| crystal | system | functional | remark | orders of magnitude by which uptake on Cu(111) is faster than on SiOCH at 150 °C | orders of magnitude by which uptake on Cu(111) is faster than on SiOCH at 250 °C | orders of magnitude by which uptake on Cu(111) is faster than on SiOCH at 350 °C |
|---|---|---|---|---|---|---|
| clean Cu(111) vs. SiOCH modelled as methylated a-SiO2 with 2.8 Si-CH3/nm² and 1.4 OH/nm² | initial uptake of pentakis(dimethylamido)tantalum after the inhibitor bis(dimethylamino)dimethylsilane (100 Pa; a layer with a one-molecule gap in each cell wherever it stays, which leaves SiOCH with none), at 10 Pa precursor | transition-state theory on r2SCAN+rVV10 (no better than guessing on published processes) | this method missed its lab check on sticking probabilities; first steps on ideal surfaces, not a film's selectivity; one patch of a glass that a learned potential made; the slab may have a lower form; this approach missed its lab check on selectivity; uptake on Cu(111) may be too high | 0.0 | 0.0 | -0.2 |